Calculated properties

iPrOH adsorbed on hydroxylated hexagonal La2O3(0001), with 10.0 OH per nm², adsorbed without dissociation, 0.83/nm² / r2SCAN+rVV10 (remark: one of several forms of this termination; the surface is metastable, as it has a lower form) / shortest bond from adsorbate O to surface La: 2.74 Å / H-bond distance (shortest), adsorbate O-H donor, H···O acceptor: 1.42 Å / largest O-H bond length change upon adsorption: 0.102 Å